Computed values

Within r2SCAN+rVV10, a film of Pt(111) [Fm-3m] on Ti5Si3(0001) [P6_3/mcm] is found to have a work of interfacial separation of 5.68 J/m2, a shortest interatomic distance across the interface of 2.42 angstrom and a contact potential difference Φ(Pt) − Φ(Ti5Si3) of 2.57 eV. a film of AlP(110) [F-43m] on MoS2(0001) [P6_3/mmc] was studied in r2SCAN+rVV10, where its work of interfacial separation equals 0.249 J/m2, its shortest interatomic distance across the interface equals 3.30 angstrom and its potential step due to the interface dipole equals -0.0639 eV. Within r2SCAN+rVV10, P63/mmc Ru(0001) on R-3m NaN3(01-12) (remark: this method failed a lab check: work of separation) is found to have a work of interfacial separation of 0.629 J/m2. a film of PbF2(110) [Fm-3m] on MoSe2(0001) [P6_3/mmc] was studied in r2SCAN+rVV10, where its work of interfacial separation equals 0.263 J/m2, its shortest interatomic distance across the interface equals 3.37 angstrom and its potential step due to the interface dipole equals 0.0590 eV.